Computed values

* O at the 70° (10 -6 -4 1)/(8 -6 -2 -9) asymmetric GB in hcp Ru, lowest arrangement found, 3.97 solute atoms per nm²: PBEsol (remark: not checked against measurements; the solute changed the boundary's structure; a lower structure may exist) segregation energy from its most stable site in bulk Ru (negative if bound) (mean per solute atom) -2.84 eV